Compound	Case	Method	Remark	Thermodynamically stable charge state with E_F at the 4H-SiC valence band maximum [e]	Lowest-formation-energy charge state at the 4H-SiC conduction band minimum [e]
B replacing Si near the interface between nitrided SiO2 and the 4H-SiC(11-20) substrate	depth 1.9 Å in 4H-SiC, interface 1	HISS	one site in one model; shallow levels aren't counted	1	-1